tetragonal RuSn2 (space group No. 140) by r²SCAN => total e–ph coupling constant 0.49, partial λ of the lowest three phonon branches relative to λ_tot 43 %, Tc 0.72 K, Tc^aniso 0.87 K, Tc (McMillan) 0.83 K, Allen-Dynes superconducting critical temperature 0.84 K
L21 Ni2ZrSn by PBEsol with spin–orbit coupling => total e–ph coupling constant 0.73, partial λ of the lowest three phonon branches relative to λ_tot 73 %, Tc 2.6 K, Tc^aniso 2.6 K, Tc (McMillan) 2.9 K, Allen-Dynes superconducting critical temperature 3.0 K